Calculated properties

formula	symmetry	system	functional	result
NbTeSe	-	freestanding sheet	DFT-PBEsol	vacuum work function 4.73 eV
ordered Mg0.2Cd0.4Zn0.4Te	Imm2	-	rSCAN	directionally averaged hole effective mass (harmonic mean) 0.265 m_e